clean Mo(110) surface after uptake of 14.3 F atoms/nm², 0.84 nm² cell
functional: r2SCAN+rVV10
Bader charge state (average net charge) of newly added F attached to 3 Mo: -0.69 e
d_F-Mo (avg.), added F bound to 3 Mo: 2.200 Å